Simulation summary

TaW (space group R-3m, #166) | PBE | mean density of states in a window of roughly ±0.4 eV centred on E_F 0.735 states/eV per atom | energy per atom referenced to the Cmmm atomic arrangement -7.492 meV atom⁻¹